Computed values

hybrid DFT (HSE06) gives Ca on Al's site next to interstitial Cu in alpha-Al2O3 (space group R-3c) (charge +1, spin 1/2, about C1 symmetry, nucleus: O with 1 Cu at 1.91 Å and 4 Al at 1.91 to 2.10 Å, 1.91 Å from the atom with the most spin) a smallest-magnitude principal value of the ¹⁷O hyperfine tensor of -22.1 MHz, a ¹⁷O A-tensor eigenvalue of intermediate magnitude of -22.1 MHz, a ¹⁷O principal hyperfine coupling constant (largest in magnitude) of -66.8 MHz and a core spin-polarisation contribution to A_iso(¹⁷O) of 11.3 MHz.

hybrid DFT (HSE06) predicts that a hydrogen–tantalum defect pair (Hᵢ–Ta_{Zr}) in monoclinic zirconium dioxide (charge -1, spin 1/2, about C1 symmetry, nucleus: O with 2 Zr at 2.03 to 2.16 Å and 1 Ta at 2.07 Å, 2.07 Å from the atom with the most spin) has a smallest-magnitude principal value of the ¹⁷O hyperfine tensor of 0.93 MHz, a ¹⁷O A-tensor eigenvalue of intermediate magnitude of 7.90 MHz, a ¹⁷O principal hyperfine coupling constant (largest in magnitude) of 8.85 MHz and a core spin-polarisation contribution to A_iso(¹⁷O) of -0.10 MHz.